Calculated properties

RuIrO4 (I4_1md), neutral H interstitial (H_i), 24-atom cell
functional: vdW-DF2
electronic density of states near the Fermi level (within about 0.4 eV): 0.456 states/eV per atom

Y5Ir3 (Cc), Lu-for-Y substitution (Lu_Y) (5-fold site), 1 in 20
functional: HSE06
electronic density of states near the Fermi level (within about 0.4 eV): 0.542 states/eV per atom

SrBiAs (C2/c), Eu-for-Sr substitution (Eu_Sr), 1 in 10
functional: r2SCAN
electronic density of states near the Fermi level (within about 0.4 eV): 0.447 states/eV per atom
spin polarization near the Fermi level: 28.02 %
total spin moment ms of the cell: 6.784 Bohr magnetons
largest on-site spin moment: 6.834 Bohr magnetons

La3AuAl3Si2 (P31m), neutral Al vacancy, 27-atom cell
functional: PBEsol
electronic density of states near the Fermi level (within about 0.4 eV): 0.474 states/eV per atom